Task: estimate the GLLB-SC result for TiRuO3 (R3c) (at a pressure of 5 GPa).
Answer: hole eff. mass (directional harmonic avg.) 1.257 m_0

Task: estimate the GLLB-SC result for LiNbO3-type lithium tantalate (remark: doubtful).
Answer: hole eff. mass (directional harmonic avg.) 2.176 m_0